At the HSE06 level, oxygen vacancy (V_O) in the vicinity of the SiO2/Si(110) interface (0.6 Å from interface 2 in a-SiO2, coordinated by 2 Si) (remark: one site in one model; one charge is only metastable; not converged with the cell's size; this method missed its lab check; includes rebonding) shows a mass-weighted atomic displacement on charge capture or emission, ΔQ (+2/0) of 15.1 amu^½ Å.
According to r2SCAN on r2SCAN+rVV10 geometries, an O atom (bonded to C) of intact adsorbed CO on hydroxylated monoclinic HfO2(-111), with 2.3 terminal OH and 2.3 bridging OH per nm² (coverage 0.76 per nm²) has a Bader charge on O in the ground state of -1.12 e.
At the r2SCAN level, an additional Li atom in BPSG containing three B and two P atoms for every 14 Si atoms (charge state +1, averaged over the lowest-energy site in each cell) (remark: this method missed its lab check; the glass is a bond-switching model) shows a d_min(Li–X), X = any neighbouring atom of 1.86 Å.
At the r2SCAN+SOC + Boltzmann transport with a constant mean free path level, orthorhombic NaBa2O (space group No. 67) (crystal structure from r2SCAN, cell edges a, c, b in order of increasing length) (remark: the same calculation in r2SCAN missed its lab check; without dispersion, so weakly bound layers or chains may lie too far apart) shows an effective carrier density derived from the magnitude of the averaged Hall coefficient at 295 K of 3.80 ×10²² cm⁻³ and a Hall mobility per nm of mean free path at 295 K of 0.416 cm² V⁻¹ s⁻¹.
According to rev-vdW-DF2, Mo(HBr)(NH2)Br2 adsorbed on the Mo/N-terminated (001) surface of β-Mo2N (remark: some starts fell apart, so it may be short-lived) has an intramolecular N–H bond length of the adsorbed species of 1.03 Å.
According to HSE06 on r2SCAN geometries, a Zn atom (bonded to 4 O at 1.94 to 2.13 Å) in amorphous In-Ga-Zn oxide (In:Ga:Zn = 3:2:1) (defect-free, quenched sample 1) (remark: such values missed their lab check; a learned potential made the glass) has a ⁶⁷Zn quadrupolar coupling constant C_Q of 27.0 MHz.
At the a collision-limit estimate on PBE0-D3(BJ) level, the gas-phase reaction Ca(acnac)2 → Ca(acnac) + acnac (acnac: 4-methylamino-3-penten-2-onato) (remark: not checked against measurements) shows a log10 k_∞ (s⁻¹), upper bound, 200 °C of -29.7, a log10 k_∞ (s⁻¹), upper bound, 300 °C of -21.0 and a log10 k_∞ (s⁻¹), upper bound, 400 °C of -14.8.
At the HSE06//r2SCAN+rVV10 level, the reaction H(surface) + HI(g) → I(surface) + H2(g) on Si(111):H (one H per top Si atom) after 5.2 nm⁻² of the H is displaced by I (surface unit cell of 1.15 nm²) (remark: r2SCAN+rVV10 missed its lab check on metals) shows a cumulative average reaction energy up to this coverage, starting from zero of -0.55 eV and an avg. reaction energy, initial coverage 2.6 nm⁻², final coverage as stated of -0.37 eV.
According to PBEsol on r2SCAN+rVV10 geometries, a free-standing Hf0.5Zr0.5O2 slab (parent phase: polar orthorhombic Pca21, orientation: (001), cation layers: 6) (polar axis c, Hf and Zr in alternate planes, 1×2 cell, with 2 × (OH⁻ added on the positive face and H⁺ added on the negative face), doped with 1 Sr for Hf and 1 O vacancy per 53 Å² cell, dopants in the outermost cation layer at the polarization's positive face) (remark: not checked against measurements; includes a lasting rearrangement of the host; sensitive to the arrangement of H) has a change in vacuum-level discontinuity on dopant incorporation (surface with positive polarization charge minus surface with negative polarization charge) of 0.51 eV.
According to ωB97M-V//ωB97X-D3(BJ), the gas-phase formation of SiBr3Cl and HBr from SiBr4 and HCl by protonolysis (remark: this method missed its lab check on activation energies) has a singlet TS enthalpy relative to isolated reactants (T = 298 K) of 164.8 kJ/mol.
According to optB88-vdW//rev-vdW-DF2, Ru(10-11) with adsorbed CH2C(CH)O (remark: the same calculation in rev-vdW-DF2 missed its lab check) has a ΔE_f (vs. CH4(g), H2O(g), H2(g)) of 2.34 eV.
At the r2SCAN-D4//ωB97X-D3(BJ) level, the gas-phase dissociative electron attachment e⁻ + Zn(NEtMe) → Zn + NEtMe⁻ (remark: not checked against measurements) shows a thermochemical onset at 0 K of -0.04 eV.
According to DD-PBE0 on HSE06 geometries, a vacant gallium site (VGa) in wurtzite GaN (charge 0, spin 3/2, about C3v symmetry, nucleus: Ga with 4 N at 1.92 to 1.96 Å, 1.92 Å from the atom with the most spin, mean of 6 alike) (remark: the isotropic part lacks core polarization) has an isotropic hf interaction constant a of ⁶⁹Ga of -29.5 MHz and a b(⁶⁹Ga) (axial hf term, A∥ = a + 2b) of -0.45 MHz.
According to HSE06, hydrogen at an interstitial site (H_i) in 4H-SiC (μ_tot(q = +1) = 0 μB, μ_tot(q = 0) = 1 μB) (remark: one charge is never the lowest (negative U)) has a mass-weighted structural difference ΔQ = (Σ m_i ΔR_i²)^½ between charge states +1 and 0 of 1.63 amu^½ Å and a largest shift in atomic position between the relaxed +1 and 0 charge states of 1.13 Å.
At the ωB97M-V/SMD//B3LYP-D4 with no outer waters level, the aqueous conversion of [In(C3H6NO2)(H2O)4]²⁺ (octahedral, singlet, ligand bound by 1 amine N and 1 carboxyl O) to [In(C3H7NO2)(OH)(H2O)4]²⁺ (octahedral, singlet, ligand bound by 1 carboxyl O, protonated at amine N) (balanced by liquid water; ligand, in any protonation state: L-alaninate) (remark: not checked against measurements) shows a ΔG⦵ at 25 °C of 4.9 kJ/mol.
According to r2SCAN, H_O (one H on an O site) in amorphous In-Ga-Zn oxide with In:Ga:Zn = 3:1:2 (H bound to a pair of In atoms at distances of 1.81 and 2.16 Å, q = -1, no O closer to H than the one at 2.49 Å) (remark: a learned potential made the glass; this method's wavenumbers just missed their lab check) has a highest harmonic vibrational frequency of H of 1455 cm-1 and a Bader charge on H of -0.45 e.
According to r2SCAN+rVV10 with HSE06 band edges, yttrium on the arsenic site (YAs) in alpha-As2Te3 (space group No. 12) (at the 4i position with 3 Te nearest neighbours, average bond length 2.67 Å, under the growth conditions giving the lowest formation energy, Δμ(Y) = -4.33 eV, Δμ(As) = 0 eV vs. the elemental references) (remark: a lower state may be missing; not checked against measurements) has a formation energy at the VBM for charge state 0 of 0.73 eV and a ΔH_f (E_F = E_VBM + E_g/2) of 0.73 eV.
At the r2SCAN level, arsenic on the silicon site complexed with hydrogen at an interstitial site (As_Si–H_i) in alpha-quartz SiO2 (μ_tot(q = +2) = 0 μB, μ_tot(q = +1) = 1 μB) (remark: it has rearranged away from the named sites; one charge is never the lowest (negative U); the pair isn't bound at some charges; this method missed its lab check) shows a (+1/+2) thermodynamic transition level above the valence band edge of 1.85 eV and a (+1/+2) thermodynamic transition level below the conduction band edge of 4.76 eV.
According to RPBE//rev-vdW-DF2, CH3NC* → CH2NC* + H* on Al/Rh-terminated RhAl(110) (remark: not checked against measurements) has an energy of reaction with all species adsorbed separately of 1.07 eV.
According to scalar-relativistic r2SCAN, the isolated neutral F–Rb diatomic system (vs. E_cm, classical scattering on the repulsive part of V(r), lowest state found) (remark: not checked against measurements) has a σ_m at 100 eV of 2.76 Å², a σ_m at 300 eV of 1.66 Å², a σ_m at 1000 eV of 0.811 Å² and a σ_m at 3000 eV of 0.363 Å².
According to r2SCAN + dilute-defect thermodynamics, a lutetium antisite on the aluminum site (LuAl) in cubic Al3Lu (space group No. 221) (remark: not checked against measurements) has an effective defect formation energy E_f,eff from the local Arrhenius slope of concentration at 300 °C, stoichiometric compound of 2.24 eV, an Arrhenius formation energy at 300 °C in Al-rich material (0.2 at.% excess Al) of 3.99 eV and an Arrhenius formation energy at 300 °C in Lu-rich material (0.2 at.% excess Lu) of 0.00 eV.
At the a collision-limit estimate on r2SCAN-D4//PBE0-D3(BJ) level, the gas-phase reaction SnF4(AsH3) → SnF4 + AsH3 (remark: not checked against measurements) shows a log10 k_∞ (s⁻¹), upper bound, 200 °C of 11.6, a log10 k_∞ (s⁻¹), upper bound, 300 °C of 12.5 and a log10 k_∞ (s⁻¹), upper bound, 400 °C of 13.1.
According to r2SCAN+rVV10 on rescaled r2SCAN geometries, He trapped at a vacancy of N in TiN (space group Fm-3m) (He next to 3 Ti and 3 N, including the vacancy's formation, He taken from He gas, removed N referred to the pure element) (remark: not checked against measurements) has a dissolution energy neglecting zero-point vibrations of 6.73 eV and a solution energy with zero-point vibrational energy (ZPVE) evaluated at the r2SCAN level of 6.82 eV.
At the PBEsol + Landauer transport level, the O-decorated 52.2° Σ75 (3 -4 0)/(2 -11 10) asymmetric GB of CsCl-structured NiAl (lowest-energy configuration from the search, coverage 3.25 nm⁻²) (remark: the same calculation in r2SCAN missed its lab check on pure metals' clean boundaries; includes any change in the boundary's own structure; a lower structure may exist; may depend on the cell's size; may not be converged) shows a solute-induced increase in specific grain boundary resistance of 0.277 fΩ m².
At the scalar-relativistic Hartree-Fock level, the isolated neutral Ti–Ta diatomic system (lowest electronic state found, unrestricted calculation) (remark: unlike r2SCAN's) shows a net unpaired electron count at an internuclear distance of 1.4 Å of 3, a net unpaired electron count at an internuclear distance of 1.5 Å of 3 and a net unpaired electron count at an internuclear distance of 1.6 Å of 3.
According to ωB97M-V//ωB97X-D3(BJ), the gas-phase dipolar dissociation e⁻ + BrF → Br⁺ + F⁻ + e⁻ (remark: not checked against measurements) has a thermochemical onset at 0 K of 10.86 eV.
According to harmonic transition-state theory on r2SCAN+rVV10//rev-vdW-DF2, the reaction C2H4* → CH2CH* + H* on Si-terminated Mo3Si(110) (remark: the same calculation in rev-vdW-DF2 missed its lab check on barriers) has a log10 of the forward rate coefficient in s⁻¹ at 200 °C of 6.1, a log10 of the forward rate coefficient in s⁻¹ at 300 °C of 7.2, a log10 of the forward rate coefficient in s⁻¹ at 400 °C of 8.0, a lg(k_rev/s⁻¹) at 300 °C, site-normalised, unit coverages of 8.1 and a common logarithm of the reaction probability per molecule striking the surface from the gas at 300 °C of -2.1.
At the RPBE//rev-vdW-DF2 level, the reaction RhCl(PF3)2* + Al* → Rh(PF3)2* + AlCl* on Rh(211) (remark: a bond is so stretched that an adsorbate may be little more than its pieces; the barrier may be far too high, as the path may not begin at the reactant's lowest pose; only an estimate, as no saddle converged) shows an activation barrier with respect to the separately adsorbed reactants of 0.42 eV.
At the PBE0-D3(BJ)//ωB97X-D3(BJ) level, the gas-phase dissociative ionization e⁻ + BH2(SMe) → BH2⁺ + SMe + 2 e⁻ (remark: not checked against measurements) shows a thermochemical onset at 0 K of 13.15 eV.
According to r2SCAN+rVV10, butanethiol adsorbed on clean (001) surface of C54-type TiSi2 (1.57 nm² surface unit cell) (remark: the slab has a lower form) has a closest approach of the molecule's S to any surface Ti atom of 2.57 Å and a net QTAIM (Bader) charge of the adsorbed species of -0.09 e.
According to HISS, a vacant oxygen site (VO) in C-type Y2O3 (μ_tot(q = +1) = 1 μB, μ_tot(q = 0) = 0 μB) (remark: the host also self-traps holes; such values missed their lab check) has a PL band width W(0 K) for hole capture by the 0 state of 0.48 eV.
At the binary-encounter-Bethe (BEB) theory on Hartree-Fock orbitals with an ωB97M-V threshold level, gaseous SiCl3(O2CH) (name: trichloro(formato)silane) (remark: not checked against measurements) shows a peak electron-impact TICS of 14.9 Å² and an electron energy at the ionization cross section maximum of 81 eV.